pseudobrookite-type iron dititanate, (001) face, 10.0-Å-thick slab by r2SCAN meta-GGA => ionization potential (IP) 4.0 eV
Ta8W [I4/mmm], neutral tantalum-site vacancy (14-fold site), periodic cell with 27 atoms by HSE06 hybrid DFT => density of states within about 0.4 eV of the Fermi energy 0.975 states/eV per atom
GaAlBN3 [P21], neutral Ga vacancy, 36-atom cell by CAM-B3LYP => calculated max. energy gap near EF 3.236 eV, calculated energy of the lowest unoccupied state relative to the highest occupied state 3.056 eV, net spin magnetization integrated over the cell 3 Bohr magnetons, maximum site-projected spin moment 0.552 Bohr magnetons
scandium pyrogermanate [P21/c] by M05-2X => calculated electronic band gap 9.5 eV
Zr5Ge3N [P63/mcm], hafnium on the zirconium site (8-fold site), 3.33% Hf-doped by r²SCAN+SOC => density of states within about 0.4 eV of the Fermi energy 0.419 states/eV per atom
chalcopyrite copper indium sulfide [I-42d], hafnium on the copper site, 1 out of 8 by GGA-PBEsol => substitution energy 0.9 eV
RaSr2S3 [P-3m1], neutral Ra vacancy, 24-atom cell, from the pure elements by r2SCAN meta-GGA => formation enthalpy 7.4 eV
palmierite-type Ba3Nb2O8, hafnium on the niobium site, 1 out of 4 by DD-RSH-CAM => calculated max. energy gap near EF 4.469 eV, net spin magnetization integrated over the cell 1 Bohr magnetons, maximum site-projected spin moment 0.386 Bohr magnetons
Sr2Rh [Fm-3m], (110) face, 10.2-Å-thick slab by r2SCAN meta-GGA => surface energy σ 0.6 J/m^2
Sn2GeS3, two-dimensional (2D) nanosheet by r2SCAN meta-GGA => E_vac − E_CBM 3.2 eV
Ti2TaNi2Al5 [P4/mbm] by AM05 (remark: doubtful: it includes the strain energy of another functional's geometry) => E_f -0.4 eV per atom
Mg5In [Cmmm], neutral indium-on-magnesium antisite (site 3 of 3), periodic cell with 36 atoms by GGA-PBEsol => density of states within about 0.4 eV of the Fermi energy 0.433 states/eV per atom
TiAu2Al [Fm-3m], silver on the gold site, 1 out of 16 by GGA-PBEsol => substitution energy 0.5 eV
zirconia [C2/m] by HSE06 hybrid DFT => unit-cell parameter a 6.146 Å, unit-cell parameter b 8.889 Å, lattice parameter c 5.728 Å
Ba2Pt4Ga3Sb [C222], zinc on the platinum site (site 1 of 3), 1 out of 12 by HSE06 hybrid DFT => density of states within about 0.4 eV of the Fermi energy 0.322 states/eV per atom
MgB2GeO6 [R-3] by DFT-LDA => calculated max. energy gap near EF 4.425 eV, calculated energy of the lowest unoccupied state relative to the highest occupied state 4.425 eV
ordered InAs0.5Sb0.5 [P1], cadmium on the indium site (site 2 of 4), 1 out of 16 by r2SCAN meta-GGA (remark: doubtful: the k-mesh, or the interpolation on it, may be too coarse) => atomic volume change ΔΩ/Ω0 -0.557 %
L12 Pt3Ag [Pm-3m] by AM05 => density of states within about 0.4 eV of the Fermi energy 0.908 states/eV per atom
NiZnAs [F-43m] by PBEsol+DMFT => largest lasting magnetic moment of any d shell in the paramagnetic regime 0.042 Bohr magnetons, largest unscreened (instantaneous) d-shell local moment 0.945 Bohr magnetons
V3Ir [Fm-3m], neutral Ir vacancy, 32-atom cell, V-rich by r²SCAN-L (remark: doubtful: it includes the strain energy of another functional's geometry) => formation enthalpy 2.5 eV
Pt3Zn2 [R-3m], (10-11) face, 4.8-Å-thick slab by HSE06 hybrid DFT (remark: doubtful: it includes the strain energy of another functional's geometry) => surface energy σ 1.7 J/m^2
InNiSb [F-43m], neutral antimony-site vacancy, pure-element reservoirs, 24-atom supercell by GGA-PBEsol (remark: doubtful) => formation enthalpy 1.5 eV
TiPt8 [I4/mmm], germanium on the platinum site (next to 11 Pt and 1 Ti), 2.5% Ge-doped by r2SCAN meta-GGA => unit-cell parameter a 8.371 Å, lattice parameter c 3.895 Å, ⟨d⟩ from the doped site to its 12 NNs 2.780 Å, atomic volume change ΔΩ/Ω0 0.047 %
Ge5S2SeTe2 [Cm], (010) surface, 5.9 Å film by HSE06 hybrid DFT => calculated electronic band gap 0.5 eV
Ta6Ru5Rh [C2/m], (110) face, 8.1-Å-thick slab by GGA-PBEsol => work function φ 4.3 eV
PtAu3 [R-3m] by HSE06 hybrid DFT (remark: doubtful: it includes the strain energy of another functional's geometry) => E_f 0.0 eV per atom
yttrium tetraboride [P4/mbm], (101) face, 6.9-Å-thick slab by HSE12s (remark: doubtful: it includes the strain energy of another functional's geometry) => surface energy σ 2.5 J/m^2
ordered ZrIn0.5Al0.5 [I-4m2], vanadium on the zirconium site (site 1 of 2), 1 out of 18 by HSE06 hybrid DFT => substitution energy 1.4 eV
ordered Zr0.2Ti0.8 [C2/m], tungsten on the titanium site, 1 out of 24 by r²SCAN+SOC => density of states within about 0.4 eV of the Fermi energy 1.445 states/eV per atom
ZnMoF6 [R-3], (11-20) face, 10.4-Å-thick slab by r2SCAN meta-GGA => surface energy σ 0.6 J/m^2
ZnInSn [F-43m], Ga substituting for Zn, 1 in 8 by vdW-DF3-opt2 (remark: doubtful: it includes the strain energy of another functional's geometry) => substitution energy 0.1 eV
LaIrCoSi2 [I-4m2], nickel on the cobalt site, 1 out of 5 by r2SCAN meta-GGA => unit-cell parameter a 4.031 Å, lattice parameter c 10.43 Å, ⟨d⟩ from the doped site to its 4 NNs 2.397 Å, atomic volume change ΔΩ/Ω0 0.117 %